At the ωB97X-D3(BJ) level, gaseous tBu-dad⁻ (doublet, anion of: 1,4-di-tert-butyl-1,4-diazabutadiene) shows a minimum bond length d$_{min}$(C–H) of 1.101 Å, a maximum bond length d$_{max}$(C–H) of 1.107 Å, a shortest bond distance r(C–C) of 1.411 Å, a d$_{max}$(C–C bond) of 1.543 Å, a minimum bond length d$_{min}$(C–N) of 1.332 Å and a maximum bond length d$_{max}$(C–N) of 1.459 Å. According to ωB97X-D3(BJ), gaseous AcOnBu (name: butyl acetate) has a minimum bond length d$_{min}$(C–H) of 1.096 Å, a maximum bond length d$_{max}$(C–H) of 1.105 Å, a shortest bond distance r(C–C) of 1.509 Å, a d$_{max}$(C–C bond) of 1.527 Å, a minimum bond length d$_{min}$(C–O) of 1.207 Å and a maximum bond length d$_{max}$(C–O) of 1.441 Å. At the ωB97X-D3(BJ) level, gaseous nPrCHO (name: butanal) shows a minimum bond length d$_{min}$(C–H) of 1.101 Å, a maximum bond length d$_{max}$(C–H) of 1.120 Å, a shortest bond distance r(C–C) of 1.509 Å, a d$_{max}$(C–C bond) of 1.527 Å and a C–O bond length of 1.207 Å. According to ωB97X-D3(BJ), gaseous NEt3 (name: triethylamine) has a minimum bond length d$_{min}$(C–H) of 1.101 Å, a maximum bond length d$_{max}$(C–H) of 1.113 Å, a C–C bond length of 1.524 Å and a C–N bond length of 1.460 Å. At the ωB97X-D3(BJ) level, gaseous 1-C6H12⁺ (doublet, cation of: 1-hexene) shows a minimum bond length d$_{min}$(C–H) of 1.096 Å, a maximum bond length d$_{max}$(C–H) of 1.102 Å, a shortest bond distance r(C–C) of 1.405 Å and a d$_{max}$(C–C bond) of 1.607 Å.